When rutile-type silicon(IV) oxide(001) surface (t$_{film}$ = 12.1 Å) is calculated with DFT-PBEsol, the specific surface energy is 2.9 J m-2. As measured, SiO2 (amorphous) has a mean surface energy of 0.259 J/m² (296 K, surface enthalpy, dried precipitated silica gel, heat of solution calorimetry).
When orthorhombic HfMoSi(001) surface [No. 62] (t$_{film}$ = 8.1 Å) is calculated with DFT-PBEsol, the specific surface energy is 2.7 J m-2.
When orthorhombic Ag$_{2}$Cd(010) surface [No. 71] (t$_{film}$ = 8.3 Å) is calculated with optB88-vdW, the specific surface energy is 1.1 J m-2.
We ran SevenNet-0 (machine-learned potential) on the (10$\bar{1}$0) surface of trigonal dipotassium hexafluorotitanate (K$_{2}$TiF$_{6}$) [No. 164] (t$_{film}$ = 9.9 Å) and found that its specific surface energy is 0.2 J m-2.